formula  symmetry  system  method  remark  result
cubic boron arsenide  -  Ni interstitial, electrically neutral  DFT-HSE06  -  onsite force constant Φ$_{ii}$ of the nickel atom along any direction 3.4 eV/Å²
zinc-blende AlAs  F-43m  interstitial Ni, neutral  DFT-HSE06  rough, as an atom is too loosely held to be harmonic  smallest eigenvalue of the on-site force-constant matrix of Ni 1.4 eV/Å²; on-site force constant of Ni along the intermediate principal axis 5.6 eV/Å²; maximum principal value of the onsite force-constant tensor Φ$_{ii}$ of the nickel atom 5.6 eV/Å²
ZB indium(III) phosphide  -  Ni interstitial, electrically neutral  DFT-PBEsol  -  smallest eigenvalue of the on-site force-constant matrix of Ni 2.1 eV/Å²; on-site force constant of Ni along the intermediate principal axis 2.7 eV/Å²; maximum principal value of the onsite force-constant tensor Φ$_{ii}$ of the nickel atom 2.7 eV/Å²
zinc-blende Ge$_{0.5}$Si$_{0.5}$  -  Ni at the Si position, ordered cell, neutral defect  DFT-PBEsol  rough, as its electronic state depends on the k-points; the force constants are rough; sensitive to a small gap between the defect's levels  smallest eigenvalue of the on-site force-constant matrix of Ni 9.1 eV/Å²; on-site force constant of Ni along the intermediate principal axis 9.2 eV/Å²; maximum principal value of the onsite force-constant tensor Φ$_{ii}$ of the nickel atom 14.8 eV/Å²
wurtzite gallium(III) nitride  P6$_3$mc  Ni interstitial, defect charge +2, spin magnetic moment 2 μ$_B$  DFT-PBEsol  -  smallest eigenvalue of the on-site force-constant matrix of Ni 8.3 eV/Å²; on-site force constant of Ni along the intermediate principal axis 15.2 eV/Å²; maximum principal value of the onsite force-constant tensor Φ$_{ii}$ of the nickel atom 15.2 eV/Å²
corundum (aluminium oxide)  -  Ni interstitial, defect charge +2, spin magnetic moment 2 μ$_B$  DFT-r2SCAN  -  smallest eigenvalue of the on-site force-constant matrix of Ni 22.6 eV/Å²; on-site force constant of Ni along the intermediate principal axis 22.6 eV/Å²; maximum principal value of the onsite force-constant tensor Φ$_{ii}$ of the nickel atom 31.7 eV/Å²
zinc-blende silicon carbide  -  Ni at the Si position, defect charge -1, spin magnetic moment 3 μ$_B$  DFT-HSE06  its small supercell probably lowers the symmetry; from a small supercell, whose images affect the defect strongly  smallest eigenvalue of the on-site force-constant matrix of Ni 15.5 eV/Å²; on-site force constant of Ni along the intermediate principal axis 15.5 eV/Å²; maximum principal value of the onsite force-constant tensor Φ$_{ii}$ of the nickel atom 15.8 eV/Å²
β-gallia  -  Ni at the Ga position, octahedral Ga site, charge -1, 2 unpaired electrons  DFT-r2SCAN  -  smallest eigenvalue of the on-site force-constant matrix of Ni 11.0 eV/Å²; on-site force constant of Ni along the intermediate principal axis 15.2 eV/Å²; maximum principal value of the onsite force-constant tensor Φ$_{ii}$ of the nickel atom 15.9 eV/Å²
cubic boron nitride  -  Ni at the B position, charge q = 0, 2S = 3  DFT-r2SCAN  -  onsite force constant Φ$_{ii}$ of the nickel atom along any direction 31.9 eV/Å²
carbon  Fd$\bar{3}$m  Ni interstitial, electrically neutral  DFT-r2SCAN  -  smallest eigenvalue of the on-site force-constant matrix of Ni 8.1 eV/Å²; on-site force constant of Ni along the intermediate principal axis 53.4 eV/Å²; maximum principal value of the onsite force-constant tensor Φ$_{ii}$ of the nickel atom 53.4 eV/Å²
bixbyite indium sesquioxide  -  Ni at the In position, indium site of S$_6$ point symmetry, defect with charge +1 e  DFT-PBEsol  -  smallest eigenvalue of the on-site force-constant matrix of Ni 23.1 eV/Å²; on-site force constant of Ni along the intermediate principal axis 25.2 eV/Å²; maximum principal value of the onsite force-constant tensor Φ$_{ii}$ of the nickel atom 25.2 eV/Å²
wurtzite aluminum nitride  -  Ni at the Al position, charge q = 0, 2S = 3  DFT-HSE06  -  smallest eigenvalue of the on-site force-constant matrix of Ni 15.5 eV/Å²; on-site force constant of Ni along the intermediate principal axis 16.8 eV/Å²; maximum principal value of the onsite force-constant tensor Φ$_{ii}$ of the nickel atom 16.8 eV/Å²
zinc-blende BP  F-43m  interstitial Ni, neutral  DFT-r2SCAN  -  onsite force constant Φ$_{ii}$ of the nickel atom along any direction 6.2 eV/Å²